ordered Mg0.5Hg0.5PbSe2 [#121] by HSE -> E_form -0.6 eV per atom
YScCu2O4 [#164] by HSE -> lattice parameter along the a axis 3.380 Å, unit-cell parameter c 11.38 Å, ρ 4.790 g/cm^3, mean nearest-neighbour distance 1.919 Å, minimum distance between any two atoms 1.823 Å
Pt2In3 [#164], (0001) facet, 11.1 Å thin film by v2-sregTM -> density of states N(E) averaged over approximately E_F ± 0.2 eV 0.346 states/eV per atom
Ga2BP3 [#156], neutral gallium vacancy (site 4 of 4), 48-atom simulation cell by PBEsol+SOC -> highest spin magnetic moment among all atomic sites 0.258 μB, maximum absolute local orbital moment 0.002 μB